{"formula": "Zr(NMe₂)₄ on bare Al(111)", "case": "molecular adsorbate, areal density 0.91 nm⁻²", "xc": "rev-vdW-DF2", "shortest N-Al bond length between adsorbate and surface [Å]": 1.98}